Calculated properties

When ordered In0.5Ga0.5P0.5As0.5 (I212121, #24) (-0.5% uniaxial deformation along [010]) is calculated with PBEsol, the mean atomic volume is 24 Å³/atom.